{"formula": "Pd4Pt2Ge3", "sg": "Amm2", "xc": "DFT-LDA", "remark": "doubtful: the cell and its end members may not have kept one structure", "ΔE_mix vs. P-62m Pt2Ge and P-62m Pd2Ge [meV atom⁻¹]": -24.47}